Ta2GaC MAX phase (P63/mmc): theory against experiment

### Density
| source | value | notes |
|---|---|---|
| DFT (PBEsol) | 13.17 g/cm³ | calculated |
| r2SCAN meta-GGA | 13 g/cm³ | calculated |
| r2SCAN+rVV10 | 13.1 g/cm³ | calculated |
| DFT (PBE) | 12.79 g/cm³ | calculated |
| measured | 13.05 g/cm³ | theoretical density from lattice parameters |
| measured | 13.01 g/cm³ | X-ray diffraction |

### Lattice constant c
| source | value | notes |
|---|---|---|
| DFT (PBEsol) | 13.5 Å | calculated |
| r2SCAN meta-GGA | 13.56 Å | calculated |
| DFT (PBE) | 13.63 Å | calculated |
| measured | 13.57 Å | X-ray diffraction |

### Lattice constant a
| source | value | notes |
|---|---|---|
| r2SCAN meta-GGA | 3.107 Å | calculated |
| DFT (PBE) | 3.122 Å | calculated |
| DFT (PBEsol) | 3.096 Å | calculated |
| measured | 3.1 Å | MAX phase |